DFT results

r²SCAN gives Sn on the Ga site (site 2 of 2) in gallium aluminum arsenide GaAlAs2 [#160] (doped with 12.5% tin) a computed widest gap near the Fermi level of 1.060 eV and a computed gap between filled and empty levels of 0.000 eV.
HSE06@PBE gives a neutral O vacancy (site 3 of 6) in hafnium zirconium oxide HfZr3O8 [#38] (calculated in a cell of 24 atoms) a computed widest gap near the Fermi level of 3.689 eV and a computed gap between filled and empty levels of 2.022 eV.